Crystal	Symmetry	System	Functional	Remark	Result
ordered Hf0.5Zr0.5O2	Pc	Ti_Hf–La_Hf, atomically ordered alloy, global-minimum geometry for each charge state q	HSE06	the pair may not be bound; the supercell may bias an open shell's anisotropy; not checked against measurements	ε(-1/-2) − E_VBM at ΔV/V = -1.5% (hydrostatic) 4.092 eV; ε(-1/-2) − E_VBM at ΔV/V = +1.5% (hydrostatic) 3.976 eV; Fermi level above E_V at which the stable charge state changes between -1 and -2, with -2% biaxial strain in the (001) plane 4.095 eV; Fermi level above E_V at which the stable charge state changes between -1 and -2, with +2% biaxial strain in the (001) plane 4.016 eV; ε(-1/-2) − E_VBM under [100] uniaxial stress at -1% strain 3.997 eV; ε(-1/-2) − E_VBM under [100] uniaxial stress at +1% strain 4.051 eV
alpha-quartz SiO2	P3221	C on O's site next to P on Si's site, in its lowest form at each charge	HSE06	the supercell may bias an open shell's anisotropy; not checked against measurements	ε(+1/0) − E_VBM at ΔV/V = -1.5% (hydrostatic) 3.238 eV; ε(+1/0) − E_VBM at ΔV/V = +1.5% (hydrostatic) 3.234 eV; Fermi level above E_V at which the stable charge state changes between +1 and 0, with -2% biaxial strain in the (001) plane 3.258 eV; Fermi level above E_V at which the stable charge state changes between +1 and 0, with +2% biaxial strain in the (001) plane 3.203 eV; ε(+1/0) − E_VBM for the lowest-energy orientation under [100] uniaxial stress at -1% strain 3.237 eV; ε(+1/0) − E_VBM for the lowest-energy orientation under [100] uniaxial stress at +1% strain 3.224 eV
diamond (C)	-	Vac_C–S_C, charge-state-specific ground-state geometry	HSE06	-	ε(0/-1) − E_VBM at ΔV/V = -1.5% (hydrostatic) 3.777 eV; ε(0/-1) − E_VBM at ΔV/V = +1.5% (hydrostatic) 3.627 eV; defect level (0/-1) above E_v with -2% biaxial strain in the (001) plane, in the energetically preferred orientation 3.727 eV; defect level (0/-1) above E_v with +2% biaxial strain in the (001) plane, in the energetically preferred orientation 3.266 eV; ε(0/-1) − E_VBM for the lowest-energy orientation under [110] uniaxial stress at -1% strain 3.734 eV; ε(0/-1) − E_VBM for the lowest-energy orientation under [110] uniaxial stress at +1% strain 3.629 eV
beta-Ga2O3	C2/m	vanadium-on-gallium substitution, charge-state-specific ground-state geometry	HSE06	the supercell may bias an open shell's anisotropy; its two charges lie on unlike sites or axes; not checked against measurements	ε(+2/+1) − E_VBM at ΔV/V = -1.5% (hydrostatic) 1.759 eV; ε(+2/+1) − E_VBM at ΔV/V = +1.5% (hydrostatic) 1.871 eV; Fermi level above E_V at which the stable charge state changes between +2 and +1, with -2% biaxial strain in the (001) plane 1.688 eV; Fermi level above E_V at which the stable charge state changes between +2 and +1, with +2% biaxial strain in the (001) plane 1.873 eV; ε(+2/+1) − E_VBM under [100] uniaxial stress at -1% strain 1.775 eV; ε(+2/+1) − E_VBM under [100] uniaxial stress at +1% strain 1.855 eV
diamond cubic Si	-	Li_i–Pt_Si, charge-state-specific ground-state geometry	HSE06	the spin is unsure	ε(+1/0) − E_VBM at ΔV/V = -1.5% (hydrostatic) 0.519 eV; ε(+1/0) − E_VBM at ΔV/V = +1.5% (hydrostatic) 0.510 eV; defect level (+1/0) above E_v with -2% biaxial strain in the (001) plane, in the energetically preferred orientation 0.515 eV; defect level (+1/0) above E_v with +2% biaxial strain in the (001) plane, in the energetically preferred orientation 0.281 eV; ε(+1/0) − E_VBM for the lowest-energy orientation under [110] uniaxial stress at -1% strain 0.430 eV; ε(+1/0) − E_VBM for the lowest-energy orientation under [110] uniaxial stress at +1% strain 0.499 eV
wurtzite GaN	-	Zn_Ga–Be_Ga, charge-state-specific ground-state geometry	HSE06	the pair may not be bound; not checked against measurements	ε(-1/-2) − E_VBM at ΔV/V = -1.5% (hydrostatic) 1.090 eV; ε(-1/-2) − E_VBM at ΔV/V = +1.5% (hydrostatic) 1.091 eV; Fermi level above E_V at which the stable charge state changes between -1 and -2, with -2% biaxial strain in the (001) plane 1.073 eV; Fermi level above E_V at which the stable charge state changes between -1 and -2, with +2% biaxial strain in the (001) plane 1.001 eV; ε(-1/-2) − E_VBM for the lowest-energy orientation under [100] uniaxial stress at -1% strain 1.056 eV; ε(-1/-2) − E_VBM for the lowest-energy orientation under [100] uniaxial stress at +1% strain 1.072 eV
4H-SiC	P63mc	C_i–B_Si, charge-state-specific ground-state geometry	HSE06	its two charges lie on unlike sites or axes; not checked against measurements	ε(0/-1) − E_VBM at ΔV/V = -1.5% (hydrostatic) 2.658 eV; ε(0/-1) − E_VBM at ΔV/V = +1.5% (hydrostatic) 2.691 eV; Fermi level above E_V at which the stable charge state changes between 0 and -1, with -2% biaxial strain in the (001) plane 2.449 eV; Fermi level above E_V at which the stable charge state changes between 0 and -1, with +2% biaxial strain in the (001) plane 2.728 eV; ε(0/-1) − E_VBM for the lowest-energy orientation under [100] uniaxial stress at -1% strain 2.572 eV; ε(0/-1) − E_VBM for the lowest-energy orientation under [100] uniaxial stress at +1% strain 2.665 eV
zinc-blende ZnS	F-43m	Ag on Zn's site next to a vacancy of Zn, in its lowest form at each charge	HSE06	not checked against measurements	ε(-1/-2) − E_VBM at ΔV/V = -1.5% (hydrostatic) 1.545 eV; ε(-1/-2) − E_VBM at ΔV/V = +1.5% (hydrostatic) 1.609 eV; defect level (-1/-2) above E_v with +2% biaxial strain in the (001) plane, in the energetically preferred orientation 1.555 eV; ε(-1/-2) − E_VBM for the lowest-energy orientation under [110] uniaxial stress at -1% strain 1.565 eV; ε(-1/-2) − E_VBM for the lowest-energy orientation under [110] uniaxial stress at +1% strain 1.580 eV
α-Al2O3	-	Vac_Al–Y_Al, charge-state-specific ground-state geometry	HSE06	not checked against measurements	ε(-1/-3) − E_VBM at ΔV/V = -1.5% (hydrostatic) 2.012 eV; ε(-1/-3) − E_VBM at ΔV/V = +1.5% (hydrostatic) 1.917 eV; Fermi level above E_V at which the stable charge state changes between -1 and -3, with -2% biaxial strain in the (001) plane 2.046 eV; Fermi level above E_V at which the stable charge state changes between -1 and -3, with +2% biaxial strain in the (001) plane 1.690 eV; ε(-1/-3) − E_VBM for the lowest-energy orientation under [100] uniaxial stress at -1% strain 1.990 eV; ε(-1/-3) − E_VBM for the lowest-energy orientation under [100] uniaxial stress at +1% strain 1.935 eV
cubic Sc2O3	-	N_O–F_O, charge-state-specific ground-state geometry	HSE06	the supercell may bias an open shell's anisotropy; not checked against measurements	ε(0/-1) − E_VBM at ΔV/V = -1.5% (hydrostatic) 5.638 eV; ε(0/-1) − E_VBM at ΔV/V = +1.5% (hydrostatic) 5.525 eV; defect level (0/-1) above E_v with -2% biaxial strain in the (001) plane, in the energetically preferred orientation 5.588 eV; defect level (0/-1) above E_v with +2% biaxial strain in the (001) plane, in the energetically preferred orientation 5.387 eV; ε(0/-1) − E_VBM for the lowest-energy orientation under [110] uniaxial stress at -1% strain 5.571 eV; ε(0/-1) − E_VBM for the lowest-energy orientation under [110] uniaxial stress at +1% strain 5.546 eV
polar orthorhombic HfO2	Pca21	Ta_Hf–Sr_Hf, charge-state-specific ground-state geometry	HSE06	the supercell may bias an open shell's anisotropy; not checked against measurements	ε(-1/-2) − E_VBM at ΔV/V = -1.5% (hydrostatic) 5.032 eV; ε(-1/-2) − E_VBM at ΔV/V = +1.5% (hydrostatic) 4.934 eV; Fermi level above E_V at which the stable charge state changes between -1 and -2, with -2% biaxial strain in the (001) plane 5.026 eV; Fermi level above E_V at which the stable charge state changes between -1 and -2, with +2% biaxial strain in the (001) plane 4.955 eV; ε(-1/-2) − E_VBM under [100] uniaxial stress at -1% strain 4.950 eV; ε(-1/-2) − E_VBM under [100] uniaxial stress at +1% strain 5.005 eV
anatase (TiO2)	-	Y_Ti–Mg_Ti, charge-state-specific ground-state geometry	HSE06	the pair may not be bound; its two charges lie on unlike sites or axes; not checked against measurements	ε(-1/-3) − E_VBM at ΔV/V = -1.5% (hydrostatic) 1.498 eV; Fermi level above E_V at which the stable charge state changes between -1 and -3, with -2% biaxial strain in the (001) plane 1.738 eV; ε(-1/-3) − E_VBM for the lowest-energy orientation under [100] uniaxial stress at -1% strain 1.549 eV
wurtzite AlN	-	Ca_Al–B_Al, charge-state-specific ground-state geometry	HSE06	not checked against measurements	ε(+1/0) − E_VBM at ΔV/V = -1.5% (hydrostatic) 0.488 eV; ε(+1/0) − E_VBM at ΔV/V = +1.5% (hydrostatic) 0.486 eV; Fermi level above E_V at which the stable charge state changes between +1 and 0, with -2% biaxial strain in the (001) plane 0.689 eV; Fermi level above E_V at which the stable charge state changes between +1 and 0, with +2% biaxial strain in the (001) plane 0.282 eV; ε(+1/0) − E_VBM for the lowest-energy orientation under [100] uniaxial stress at -1% strain 0.529 eV; ε(+1/0) − E_VBM for the lowest-energy orientation under [100] uniaxial stress at +1% strain 0.449 eV
CuAu-I ordered InGaAs2	P-4m2	Fe on Ga's site, an ordered alloy, in its lowest form at each charge	HSE06	not checked against measurements	ε(0/-1) − E_VBM at ΔV/V = -1.5% (hydrostatic) 0.222 eV; ε(0/-1) − E_VBM at ΔV/V = +1.5% (hydrostatic) 0.205 eV; Fermi level above E_V at which the stable charge state changes between 0 and -1, with -2% biaxial strain in the (001) plane 0.173 eV; Fermi level above E_V at which the stable charge state changes between 0 and -1, with +2% biaxial strain in the (001) plane 0.208 eV; transition level above the valence band top at -1% strain under uniaxial stress along [100] of the tetragonal cell, 0/-1 0.167 eV; transition level above the valence band top at +1% strain under uniaxial stress along [100] of the tetragonal cell, 0/-1 0.187 eV
periclase (MgO)	-	Sc_Mg–Sc_Mg, charge-state-specific ground-state geometry	HSE06	the pair may not be bound; the supercell may bias an open shell's anisotropy; not checked against measurements	ε(+2/+1) − E_VBM at ΔV/V = -1.5% (hydrostatic) 5.110 eV; ε(+2/+1) − E_VBM at ΔV/V = +1.5% (hydrostatic) 5.139 eV; defect level (+2/+1) above E_v with -2% biaxial strain in the (001) plane, in the energetically preferred orientation 5.054 eV; defect level (+2/+1) above E_v with +2% biaxial strain in the (001) plane, in the energetically preferred orientation 5.115 eV; ε(+2/+1) − E_VBM for the lowest-energy orientation under [110] uniaxial stress at -1% strain 5.069 eV; ε(+2/+1) − E_VBM for the lowest-energy orientation under [110] uniaxial stress at +1% strain 5.059 eV
ZrSiO4	I41/amd	N on O's site next to a vacancy of O, in its lowest form at each charge	HSE06	the spin is unsure; the pair may not be bound; its two charges lie on unlike sites or axes; not checked against measurements	ε(-1/-3) − E_VBM at ΔV/V = -1.5% (hydrostatic) 6.399 eV; ε(-1/-3) − E_VBM at ΔV/V = +1.5% (hydrostatic) 6.252 eV; Fermi level above E_V at which the stable charge state changes between -1 and -3, with -2% biaxial strain in the (001) plane 6.338 eV; Fermi level above E_V at which the stable charge state changes between -1 and -3, with +2% biaxial strain in the (001) plane 6.293 eV; ε(-1/-3) − E_VBM for the lowest-energy orientation under [100] uniaxial stress at -1% strain 6.332 eV; ε(-1/-3) − E_VBM for the lowest-energy orientation under [100] uniaxial stress at +1% strain 6.324 eV